HSE06 gives a Si dangling bond (backed by one Ge, one O and one Si) with added OH near the interface of HfO2/SiO2 on Si0.5Ge0.5(001) strained to Si (0.4 Å deep in Si$_{0.5}$Ge$_{0.5}$ from interface 4, the bottom (001) face of Si$_{0.5}$Ge$_{0.5}$ in contact with SiO$_2$) (remark: one site in one model; the site was built around H, so may be tight; a lower structure may be missing; not checked against measurements) a passivation energy with atoms taken from or released to O$_2$ and H$_2$ molecules, E$_F$ at mid-gap of Si$_{0.5}$Ge$_{0.5}$ (negative exothermic) of -4.78 eV and a passivation energy ΔE$_{pass}$ with H$_2$O as precursor and 1/2 H$_2$ as by-product (negative = exothermic), E$_F$ at midgap of Si$_{0.5}$Ge$_{0.5}$ of -2.17 eV.